First-principles data

| formula | symmetry | case | theory | remark | result |
|---|---|---|---|---|---|
| LiTaCoAl | F-43m | neutral tantalum-site vacancy, supercell size: 32 atoms | DFT (r2SCAN) | - | avg. 1NN radial relaxation around the defect (+ outward, − inward) -0.319 Å; largest displacement magnitude among host-lattice atoms 0.744 Å |
| Sc2CuGa2 | C2/m | neutral copper-on-scandium antisite defect (10-fold site), supercell size: 30 atoms | HSEsol | - | DOS within ~0.4 eV of E_F 0.399 states/eV per atom |
| chalcopyrite ZnSiAs2 | I-42d | Sn substituting for Si, 1 in 8 | DFT (r2SCAN) | - | unit cell dimension a 5.643 Å; c-axis lattice parameter 11.03 Å; average of the 4 shortest interatomic distances from the doping site 2.577 Å; change in cell volume per atom 2.124 % |
| KAg3ZrSe4 | P-43m | sulfur dopant on a selenium site, 1/16 substitution | r2SCAN+D3(BJ)-ATM | - | calculated largest E_g near the Fermi energy 1.521 eV; calculated energy of the lowest unoccupied state relative to the highest occupied state 1.521 eV |
| Hf3Zr2S6Se4 | P3m1 | lanthanum dopant on a zirconium site (next to 6 S), 1/6 substitution | rVV10 | - | substitutional energy 0.65 eV |
| La4IrPdTe2 | P2/m | neutral tellurium-on-iridium antisite defect, vs. pure elements, 32 atoms/cell | hybrid DFT (HSE06) | doubtful: it includes the strain energy of another functional's geometry | ΔE_f -2.07 eV |
| CuAuSn | F-43m | - | r2SCAN+rVV10 | - | DOS within ~0.4 eV of E_F 0.335 states/eV per atom |
| BiSbAs2 | R3m | germanium dopant on an antimony site, 1/7 substitution | HSE06+D3(BJ) | - | DOS within ~0.4 eV of E_F 0.150 states/eV per atom |